Computed values

compound  space group  case  functional  remark  surface energy [J/m^2]
(100)-oriented monoclinic Ru$_2$O$_5$ surface  C2/c  -  DFT-r2SCAN  -  1.10
(02$\bar{2}$1)-oriented rhombohedral Ir$_3$NiY$_2$ surface  R$\bar{3}$m  non-spin-polarized  DFT-r2SCAN  -  2.08
Ti2AuBe2  P4/mbm  (211) surface  DFT-r2SCAN  -  2.36
(001)-oriented orthorhombic BeMo$_2$B surface  Amm2  -  DFT-r2SCAN  -  3.03
Cu5Ge2Se7  C2  (11-1) surface  DFT-r2SCAN  -  0.48
(100)-oriented tetragonal Pd$_9$Ti$_2$Tm surface  P4/mmm  -  DFT-r2SCAN  -  2.00
Ba2Ti5O9  P4/mmm  (210) surface  DFT-r2SCAN  -  1.26
Ca2TiO4  I4/mmm  (110) surface  r2SCAN+rVV10  may be polar  2.89
YCuSb2  P4/nmm  (103) surface  DFT-r2SCAN  -  0.73
(310)-oriented cubic Sc$_4$Sb$_3$ surface  I$\bar{4}$3d  -  DFT-r2SCAN  -  0.92
(211)-oriented tetragonal Ca$_4$Sb$_2$S surface  I$\bar{4}$2d  -  DFT-r2SCAN  -  0.66
Y2Ge2O7  P21/m  (101) surface  r2SCAN+rVV10  -  1.11